Calculated properties

Q: What does PBEsol ΔSCF on HSE06 geometries give for an O atom (bonded to 3 Hf at 2.02 to 2.09 Å; 2.5 Å from the defect's centre; 3.3 Å into the monoclinic HfO2 from the interface) at an O vacancy (charge -2; 2.5 Å into the monoclinic HfO2 from the interface) in a stack of monoclinic HfO2(001) on amorphous SiO2 (remark: atoms' shifts narrowly missed their lab check; one small model of the interface)?
A: The defect-induced shift in the O 1s binding energy of the same atom is -0.56 eV, the initial-state component of the O 1s CLS vs. the same atom in the defect-free cell is -0.43 eV and the O 1s ΔBE, final-state part (with defect minus without, same atom) is -0.13 eV.

Task: estimate the HSE06 result for Sc on Al's site next to a vacancy of Al in wurtzite AlN (P63mc) (in its lowest form at each charge) (remark: not checked against measurements).
Answer: relaxation volume ΔV_rel of the -1 charge state, Fermi energy at the valence band edge 10.1 Å3, relaxation volume of the defect with charge -1, electron chemical potential at the CBM 3.2 Å3, rate of change of the formation energy with equibiaxial tensile strain in (001), charge -1, Fermi level at the top of the valence band -431 meV/%, dE_f/dε for uniaxial stress ∥ [100] (ε > 0 in tension, q = -1, EF = E_VBM, min. over orientations) -154 meV/% and maximum strain derivative of the defect formation energy over orientations, uniaxial tension along [100], charge state -1, Fermi level at the VBM -151 meV/%

Task: estimate the harmonic transition-state theory on optB88-vdW//rev-vdW-DF2 result for the reaction SiI2OCH(CH3)2* → SiIOCH(CH3)2* + I* on Si/Ti-terminated C54-TiSi2(131) (axes a < b < c) (remark: the same calculation in rev-vdW-DF2 missed its lab check on barriers).
Answer: base-10 logarithm of the forward reaction rate constant in s⁻¹ at 200 °C 12.4, base-10 logarithm of the forward reaction rate constant in s⁻¹ at 300 °C 12.4, base-10 logarithm of the forward reaction rate constant in s⁻¹ at 400 °C 12.4 and log10 of the site-normalized backward rate constant in s⁻¹ at unit coverages, 300 °C 2.8

Q: What does r2SCAN+rVV10 give for the band of the Si-Cl stretch of Cl bonded to Si (mixed with the skeletal bend at Si bonded to three Cl and two O; one mode per cell) at the reacting site after the step O-H* + SiCl4 → O-SiCl3* + HCl on hydroxylated m-HfO2(-111) with 2.3 terminal and 2.3 bridging OH groups per nm² (1.3 nm² per periodic cell) (remark: the product may have lower forms)?
A: The bond length averaged over the stretching bonds is 2.120 Å, the Cartesian spring constant between the bonded atoms along the internuclear axis is 9.1 eV/Å² and the relative contribution of the named vibration to the band is 42 %.

Q: What does r2SCAN+rVV10 give for the reaction SiH3* → SiH2* + H* (decomposition of an adsorbed fragment; the group's H moves to a surface Si atom that is two bonds from its site) at the two atoms of one dimer (Si-SiH3 and Si-H) on otherwise clean Si(001)-2×1 under +3.0% in-plane strain (in-plane supercell area 2.51 nm²) (remark: a bare dimer is flat rather than buckled in some state; its electronic state is in doubt; on this stretched face a flat dimer may be lower)?
A: The length of the newly formed H-Si bond in the product is 1.49 Å.

Q: What does PBEsol on HSE06 geometries give for the Hf–Y complex (HfAl–YAl) in corundum (Al2O3) (charge 0, spin 1/2, about C3 symmetry, nucleus: Al with 6 O at 1.82 to 1.99 Å, 2.9 Å from the atom with the most spin, mean of 3 alike) (remark: the isotropic part lacks core polarization)?
A: The ²⁷Al Fermi contact coupling A_iso is 9.70 MHz and the ²⁷Al dipolar hyperfine coupling b (A∥ = a_iso + 2b) is 0.41 MHz.

Q: What does r2SCAN give for Ga-doped Σ3 (112)[1-10] symmetric tilt grain boundary of fcc Cu (Γ = 1/0.63 atoms/nm²) (remark: not checked against measurements)?
A: The ΔE_seg,FS from substitutional bulk Cu, minimum-energy site on either fracture surface, negative if bound is -0.48 eV.

Q: What does PBEsol give for Mn_6 on Ru(0001)-(2×2)-O (0.25 ML, hcp sites) (lowest total energy among the structures sampled, no cluster-surface reaction) (remark: the same calculation in r2SCAN+rVV10 missed its lab check; a larger cell may hold a lower, longer shape; rests on an intact structure that is metastable against reacting with the surface)?
A: The −E_form per atom of the adsorbed cluster, relative to isolated adatoms (positive = stable) is 0.36 eV, the binding energy of one atom to the rest of the adsorbed cluster, relative to an isolated adatom (positive if bound) is 0.25 eV, the binding energy per atom relative to free atoms (positive = bound) is 3.85 eV, the energy to split into supported clusters of 4 and 2 atoms is 0.12 eV and the energy to split into supported clusters of 3 and 3 atoms is 0.08 eV.

Q: What does optB88-vdW//rev-vdW-DF2 give for the reaction MoF5* → MoF4* + F* on Mo(110) precovered with 10.7 CO per nm² (1.12 nm² cell) (remark: the same calculation in rev-vdW-DF2 missed its lab check on clean surfaces' barriers; any barrier to entering the layer is left out)?
A: The apparent activation barrier, referenced to the gas-phase reactant is -1.15 eV.

Q: What does LAK on r2SCAN geometries give for an O atom (bonded to 2 In and 2 Zn; 2.99 Å from the defect) at an O vacancy (charge 0; the missing O was bonded to 3 In and 1 Zn; nearest metals Zn at 1.6 Å, In at 2.1 Å, In at 2.3 Å, In at 2.8 Å and In at 2.9 Å) in amorphous In-Ga-Zn-O (In:Ga:Zn = 5:1:6) (remark: such values missed their lab check; a learned potential made the glass)?
A: The electric quadrupole coupling constant C_Q of the O-17 nucleus is 3.49 MHz.

Q: What does rev-vdW-DF2 give for the reaction cyclo[C(CO)CHCHCHCH]* → cyclo[CCHCHCHCH]* + CO* on Ir(100)?
A: The breaking C–C bond length in the transition state is 1.97 Å, the magnitude of the TS imaginary frequency with the slab atoms held fixed is 386 cm^-1, the transition-state net Bader charge of the adsorbate is -0.27 e and the ΔZPE‡ (forward) is -0.06 eV.

Task: estimate the PBEsol + Landauer transport result for Mo at the Σ5 (001) twist grain boundary in fcc Rh (substituting for Rh, 1.38 solute atoms per nm²) (remark: the same calculation in r2SCAN missed its lab check on pure metals' clean boundaries; may not be converged).
Answer: impurity-induced excess boundary resistance (resistance × area) 0.039 fΩ m², specific resistance 0.460 fΩ m², mean electron reflectivity 52.1 % and area-normalized Landauer conductance 1.133 ×10¹⁵ S/m²

Q: What does r2SCAN give for an α-In2Se3-type monolayer of AlGaSe2Te (Se-Al-Te-Ga-Se from the bottom) (relaxed from a polar start, fourfold metal below and sixfold above) (remark: not checked against measurements; the polar form is unstable; another form is lower than the polar one)?
A: The valence band edge Ev relative to the vacuum above the top surface is -5.337 eV and the E_CBM − E_vac (top side) is -5.163 eV.

Task: estimate the HSE06 on r2SCAN geometries result for a Ga atom (bonded to 4 O at 1.81 to 1.87 Å) in indium gallium oxide (amorphous, 2 In per 1 Ga) (defect-free, melt-quenched sample 6) (remark: such values missed their lab check; a learned potential made the glass).
Answer: ⁷¹Ga NMR quadrupolar coupling parameter C_Q 15.6 MHz

Q: What does r2SCAN + transition-state theory with a kT/h prefactor give for silicon dangling bond with two Si neighbors and one O neighbor, near the interface between Si(001) and SiO2 (1.2 Å into the Si from interface 1, total charge 0, reaction: Si• + NH3 → Si-NH2 + H) (remark: one path at one site in one model; the bonds that change differ from those named; the released atom ends up bonded, not free; only one step of a longer route, starting from an intermediate; the products have a lower arrangement; not checked against measurements)?
A: The base-10 logarithm of the reverse rate constant (s⁻¹) including zero-point energy at 125 °C is 9.0 and the base-10 logarithm of the reverse rate constant (s⁻¹) including zero-point energy at 400 °C is 10.8.

Task: estimate the result of a collision-limit estimate on CCSD(T)//PBE0-D3(BJ) for the gas-phase reaction Zr(NMe2)3(OAc) → Zr(NMe2)3 + OAc (remark: not checked against measurements; the program warned about an electronic state).
Answer: log10 of the upper-bound first-order rate constant (s⁻¹) in the high-pressure limit at 200 °C -41.8, log10 of the upper-bound first-order rate constant (s⁻¹) in the high-pressure limit at 300 °C -31.1 and log10 of the upper-bound first-order rate constant (s⁻¹) in the high-pressure limit at 400 °C -23.6

Q: What does r2SCAN+rVV10 with PBEsol's Born charges and ε∞ give for rock-salt CaO with 2 Sr for Ca in 16 formula units (one quasi-random cell, stress-free, space group Fmmm, pseudocubic axes a ≤ b ≤ c, single domain at 0 K and fixed strain) (remark: not checked against measurements)?
A: The differential permittivity along c averaged over fields from −1 to +1 MV/cm is 15.4, the induced polarisation along the c axis at 1 MV/cm is 1.27 μC cm⁻² and the ESD at 1 MV/cm along c is 0.64 J/cm³.

Task: estimate the HSE06 result for a near-interface V_Si at the polar faces of 4H-SiC under nitrided SiO2 (0.6 Å into the 4H-SiC from interface 1, the Si face, (0001), of 4H-SiC against nitrided SiO2, at a site bonded to 3 C + 1 N) (remark: one site in one model; the defect moves or rebonds away from this site).
Answer: spin-only total magnetic moment of the supercell, charge state +2 0.00 Bohr magnetons and shortest N-C distance across the vacancy in charge state +2 1.35 Å

Task: estimate the r2SCAN+rVV10 result for the ligand transfer F* + AlCl2(CH3) → Cl* + AlFCl(CH3), which hands Cl to a top Sn atom (originally bonded to 5 O and 1 F) on fluorinated rutile SnO2(110), with 9.3 F per nm² (1.29 nm² cell) (remark: sensitive to the slab's thickness; the product has a lower form).
Answer: new Cl–Sn bond length in the product 2.31 Å

Q: What does r2SCAN give for Al on B's site next to C on B's site in h-BN (P63/mmc) (at the measured lattice, charge -1, atom: Al with 3 N at 1.81 to 1.87 Å and 1 B at 2.18 Å, part of the defect)?
A: The net Bader charge on Al in the ground state is 2.23 e.

Task: estimate the r2SCAN result for an O vacancy holding two H (charge +2) in amorphous In-Ga-Zn-O (In:Ga:Zn = 3:1:1) (remark: not checked against measurements; a learned potential made the glass; with the core hole its sign may differ; some sites include a lasting rearrangement of the glass).
Answer: 1σ of ΔEB(O 1s, initial state) over 8 sites, each averaged over O within 4 Å of the defect except hydroxyl O, referenced to those atoms without the defect 0.10 eV

Q: What does B3LYP-D4/C-PCM give for the first intermediate in the aqueous cleavage of the Si-O bond of Si(OH)F2-OH by HF with HCl (3 further explicit waters, etchant at 1 mol/L, its parts already together, associative path; at this point: adduct)?
A: The Si–O_LG distance (LG: leaving group) is 1.685 Å.

Q: What does RPBE at r2SCAN's lattice give for the NV center (NC–VC) in diamond (C) (charge +1, C3v symmetry, atom: the defect's N, with 3 C as neighbours)?
A: The ωE (stiffest axis, all other atoms clamped) is 899 cm^-1.

Q: What does r2SCAN give for the Hf–Hf complex (HfZr–HfZr) in monoclinic ZrO2 (net charge 0 e) (remark: such values missed their lab check, which had only other elements)?
A: The Zr 3d ΔBE (initial state, defective minus perfect crystal, 2-atom average at 5.0 Å from the defect center) is 0.00 eV.